First-principles data

Crystal  System  Theory  Remark  Result
amorphous Nb50Zr50 oxide  -  r2SCAN with HSE06's shift  a learned potential made the glass  theoretical Tauc gap energy E_T 4.345 eV; index of refraction at 633 nm 2.200
glassy Hf-Al-Zr-La-O (cation ratio Hf:Al:Zr:La = 60:16:16:8)  -  r2SCAN+rVV10  a learned potential made the glass  high-frequency dielectric constant 4.22; static dielectric constant 19.8
glassy SiN1.333  K at an interstitial site (K_i), site-averaged, E_F at the VBM, referenced to bcc K  DFT-r2SCAN  the same calculation in HSE06 failed its lab check in oxides; a learned potential made the glass  defect formation energy (q = +1) -1.45 eV; defect formation energy (q = 0) 0.53 eV
glassy germanium-tellurium-selenium-sulfur (20 at.% Ge, 50 at.% Te, 25 at.% Se and 5 at.% S)  -  r2SCAN+rVV10  a learned potential made the glass  dens. 4.97 g cm⁻³
amorphous Ge32Si14As11Se43  -  a learned potential  -  ρ_mass 4.194 g cm⁻³; atom density 36.406 atoms/nm³; average CN 3.031
glassy La/Al-doped HfO2 (14 cation % La and 10 cation % Al)  -  r2SCAN+rVV10  a learned potential made the glass  average Al Born effective charge Z* 2.98 e; average Hf Born effective charge Z* 4.91 e; average La Born effective charge Z* 4.26 e; average O Born effective charge Z* -2.46 e
glassy Al-Si-Mg-Sc-O (cation ratio Al:Si:Mg:Sc = 45:39:8:8)  -  DFT-r2SCAN  a learned potential made the glass  formation energy per atom -3.056 eV per atom
amorphous Ge28In18Se54  -  r2SCAN+rVV10  a learned potential made the glass  mass density ρ_m 5.133 g cm⁻³; Young's modulus (Y) 31.988 GPa; mean coordination number (MCN) 3.224; average bond distance 2.586 Å; formation energy per atom -0.314 eV per atom
glassy Ta-Ba-Ti-Ge-O (cation ratio Ta:Ba:Ti:Ge = 40:31:17:12)  -  r2SCAN+rVV10  a learned potential made the glass  average Ba Born effective charge Z* 2.86 e; average Ge Born effective charge Z* 3.61 e; average O Born effective charge Z* -2.24 e; average Ta Born effective charge Z* 5.45 e; average Ti Born effective charge Z* 4.36 e
glassy Si21.7Al15.4B4.6O28N30.3  -  r2SCAN with HSE06's shift  a learned potential made the glass  theoretical Tauc gap energy E_T 4.806 eV; index of refraction at 633 nm 1.845
amorphous Cu75Y25  -  DFT-r2SCAN  a learned potential made the glass  harmonic lattice specific heat C_V at 100 K 0.254 J/(g K); harmonic lattice specific heat C_V at 150 K 0.303 J/(g K); harmonic lattice specific heat C_V at 200 K 0.325 J/(g K); harmonic lattice specific heat C_V at 250 K 0.336 J/(g K); harmonic lattice specific heat C_V at 300 K 0.342 J/(g K); harmonic lattice specific heat C_V at 400 K 0.348 J/(g K)
amorphous Si61B30Zr9 oxide  -  r2SCAN+rVV10  a learned potential made the glass; this method failed its lab check; its conductivities tend to be low  k_AF (T = 300 K) 0.705 W/(m·K); thermal diffusivity (300 K) 0.422 mm²/s
glassy antimony-tellurium (49 at.% Sb and 51 at.% Te)  -  r2SCAN+rVV10  a learned potential made the glass  harmonic lattice specific heat C_V at 500 K 0.198 J/(g K); harmonic lattice specific heat C_V at 600 K 0.199 J/(g K)
glassy TiO2  Ti vacancy (V_Ti)  DFT-HSE06  this method missed its lab check; a learned potential made the glass  standard deviation over sites of the vertical charge transition level above the VBM, charge -3 to -4 0.42 eV
amorphous In31Si27Zn23Sn19 oxide  -  r2SCAN with HSE06's shift  a learned potential made the glass  theoretical Tauc gap energy E_T 2.878 eV; index of refraction at 633 nm 1.885
a-Si0.66La0.34O1.447N0.255  -  r2SCAN+rVV10  a learned potential made the glass  harmonic lattice specific heat C_V at 500 K 0.604 J/(g K); harmonic lattice specific heat C_V at 600 K 0.636 J/(g K)